{"formula": "AlAg₂Li", "sg": "Fm3̄m", "xc": "r²SCAN", "remark": "not checked against measurements", "resistivity–mean free path product, constant-λ approximation [×10⁻¹⁶ Ω m²]": 8.77}
{"formula": "gaseous SnH3(OH)⁻", "case": "doublet, anion of: trihydrido(hydroxo)tin", "xc": "ωB97X-D3(BJ)", "remark": "the ion is at best metastable", "Sn Hirshfeld charge [e]": -0.05, "lowest Hirshfeld charge q(H) of any H atom bonded only to the central Sn [e]": -0.20, "most positive Hirshfeld partial charge on a single terminal H at the Sn centre [e]": -0.16, "q_Hirshfeld(OH) [e]": -0.42, "Hirshfeld spin population ρ_spin(Sn)": 0.58, "lowest Hirshfeld atomic spin population of any monatomic H ligand on the central Sn": 0.01}